DFT results

| compound | symmetry | system | method | remark | width-normalised ballistic conductance for a chemical potential shift of -0.2 eV [G₀/nm] | width-normalised ballistic conductance for a chemical potential shift of -0.1 eV [G₀/nm] | width-normalised ballistic conductance for a chemical potential shift of +0.1 eV [G₀/nm] | width-normalised ballistic conductance for a chemical potential shift of +0.2 eV [G₀/nm] |
|---|---|---|---|---|---|---|---|---|
| hafnium disilicide | Cmcm, orthorhombic | unsupported (010) film with a thickness of 3.16 nm, made, 21 atomic layers, both faces Si-terminated and cut 2.10 Å above the next Hf layer, 300 K, current along [100] | PBEsol + non-self-consistent spin-orbit coupling on rescaled r2SCAN geometries | not checked against measurements | 15.1 | 14.5 | 14.0 | 16.1 |